- (110) Fe3 Ge1 surface (Fm3̄m, #225), 4.0 Å slab: MGGAC density of states N(E) averaged over approximately EF ± 0.2 eV 0.772 states/eV per atom, spin polarisation in the vicinity of the Fermi level -65.32 %, largest on-site spin moment 3.023 Bohr magnetons
- MnGaGe (I4/mmm): r2SCAN density of states N(E) averaged over approximately EF ± 0.2 eV 0.522 states/eV per atom, spin polarisation in the vicinity of the Fermi level -20.30 %, largest on-site spin moment 3.269 Bohr magnetons; vs experimental value: MnGaGe (Cu2Sb type, P4/nmm): ordered moment = 1.66 μB (for Mn, M(I) site)
- La1 Mg1 Ni2 P2 (P3̄m1, #164): LDA density of states N(E) averaged over approximately EF ± 0.2 eV 0.492 states/eV per atom
- As1 Cu2 Ni1 S4 (I4̄2m, #121): HISS density of states N(E) averaged over approximately EF ± 0.2 eV 0.306 states/eV per atom
- (100) Ga1 Ni7 P2 surface (I4/mmm, #139), 5.4 Å slab: optPBE-vdW density of states N(E) averaged over approximately EF ± 0.2 eV 0.605 states/eV per atom
- ThIrSi3 (I4mm), (100) surface, 6.4 Å film: r²SCAN+D3(BJ)-ATM+SOC density of states N(E) averaged over approximately EF ± 0.2 eV 0.495 states/eV per atom
- (100) Mo2 Nb1 W1 surface (Immm, #71), 11.1 Å slab: r²SCAN+SOC density of states N(E) averaged over approximately EF ± 0.2 eV 0.805 states/eV per atom
- Nb1 S8 W3 (Pm, #6), 2D slab, 1L nanosheet: HSE06+D3(BJ) density of states N(E) averaged over approximately EF ± 0.2 eV 0.188 states/eV per atom
- Ce1 Co1 Ge1 H1 (P4/nmm, #129): HISS density of states N(E) averaged over approximately EF ± 0.2 eV 0.480 states/eV per atom
- (100) Pt1 Si2 surface (Pnnm, #58), 11.3 Å slab: TM density of states N(E) averaged over approximately EF ± 0.2 eV 0.500 states/eV per atom
- (100) Co2 Ni1 Ta1 surface (I4̄m2, #119), 9.0 Å slab: r2SCAN density of states N(E) averaged over approximately EF ± 0.2 eV 0.673 states/eV per atom, spin polarisation in the vicinity of the Fermi level -18.91 %, largest on-site spin moment 1.973 Bohr magnetons
- Fe2Pt3 (Fdd2), (100) surface, 6.9 Å film: r2SCAN density of states N(E) averaged over approximately EF ± 0.2 eV 0.701 states/eV per atom, spin polarisation in the vicinity of the Fermi level -61.30 %, largest on-site spin moment 3.426 Bohr magnetons